crystal  case  theory  remark  intensity-weighted centroid of the harmonic frequencies [cm^-1]  harmonic band position after H → D exchange [cm^-1]
α-quartz SiO2(0001) with 9.7 geminal silanols per nm²  band of the O-H stretch of hydrogen-bonded OH bonded to Si (the lower in wavenumber of 2 such; 2 modes per cell) at the reacting site before the step O-H* + SiMe3(NMe2) → O-SiMe3* + HNMe2, 1.4 nm² cell  r2SCAN+rVV10  such values missed their lab check in r2SCAN+rVV10  3420  2497